Calculated properties

Within DFT (r2SCAN), O6Sr2TaV (space group Fm-3m, no. 225) is found to have a ΔEf of -3.21 eV/atom.